First-principles data

Compound & Symmetry & System & Theory & Remark & Result \\
\hline
stannite Cu$_2$CdSiTe$_4$ & I$\bar{4}$2m & cadmium-site gallium (Ga$_{\mathrm{Cd}}$), 1-in-4 replacement & r2SCAN & doubtful & net magnetic moment of the simulation cell (spin only) 0.481 μ_B; largest atomic spin magnetic moment 0.070 μ_B \\
Mn2FeAs & F-43m & (110) surface, 10.0 Å film & LDA & doubtful & net magnetization 0.5 μB/atom \\
Zr$_2$Fe$_3$Si & P6$_3$/mmc & zirconium-site hafnium (Hf$_{\mathrm{Zr}}$), Hf doping level: 8.33% & r2SCAN & - & density of electronic states g(E) within roughly 0.4 eV on either side of the Fermi level 0.437 states/eV per atom; spin polarization around the Fermi energy 7.48 %; net magnetic moment of the simulation cell (spin only) 25.13 μ_B; largest atomic spin magnetic moment 2.019 μ_B \\
Ni$_6$BSi$_2$ & P31m & - & PBEsol & - & density of electronic states g(E) within roughly 0.4 eV on either side of the Fermi level 0.492 states/eV per atom \\
Co$_4$InSe$_8$ & F$\bar{4}$3m & - & r2SCAN & - & density of electronic states g(E) within roughly 0.4 eV on either side of the Fermi level 0.538 states/eV per atom \\
Ba2Au6AgZn & C2/m & - & PBEsol & - & cell volume per atom 25 Å^3/atom \\
V$_7$Pt (100) surface & I4/mmm & d$_{slab}$ = 8.4 Å & r2SCAN & - & ⟨d$_{NN}$⟩ 2.496 Å; separation of the film's two opposite outermost atomic planes 6.302 Å; minimum nearest-neighbour distance 2.438 Å \\
Ni$_7$Cu$_5$ & Pmm2 & nickel-site aluminum (Al$_{\mathrm{Ni}}$) (site 3 of 5), 1-in-21 replacement & PBEsol & doubtful: two programs disagree under PBEsol & net magnetic moment of the simulation cell (spin only) 5.396 μ_B \\
ZrTiAs & - & thin film exposing the (100) face, thickness ≈ 8 Å & PBEsol & - & work function φ 3.8 eV \\
HfW$_3$N$_2$ & P4mm & tungsten-site bismuth (Bi$_{\mathrm{W}}$) (site 3 of 3), Bi doping level: 16.7% & r2SCAN & - & density of electronic states g(E) within roughly 0.4 eV on either side of the Fermi level 0.366 states/eV per atom \\
HfNbCN (11$\bar{2}$0) surface & P3m1 & d$_{slab}$ = 4.7 Å & LDA & - & density of electronic states g(E) within roughly 0.2 eV on either side of the Fermi level 0.735 states/eV per atom \\
SrCu$_2$O$_3$ & Cmmm & oxygen-site bromine (Br$_{\mathrm{O}}$) (6-fold site), 1-in-18 replacement & MACE-MPA-0 (machine-learned potential) & - & substitution energy E$_{sub}$ 2.7 eV \\
LuSeO3F & P21/m & (100) surface, 8.5 Å film & TM & - & conduction band minimum below the vacuum level 3.1 eV \\
MgHgSe$_2$ & Pmn2$_1$ & neutral selenium vacancy (V$_{\mathrm{Se}}$) (next to 3 Hg and 1 Mg), 32 atoms/cell & HSEsol & - & computed largest energy gap near the Fermi level 1.760 eV; computed energy gap between occupied and unoccupied states 1.760 eV \\
La$_6$AlSb$_2$ (10$\bar{1}$0) surface & P$\bar{6}$2m & d$_{slab}$ = 14.7 Å & HSE06 & - & computed band gap E$_g$ 0.0 eV \\
Sc2Pd2Sn & P4/mbm & (100) surface, 7.5 Å film & MS1 & - & density of electronic states g(E) within roughly 0.2 eV on either side of the Fermi level 0.515 states/eV per atom \\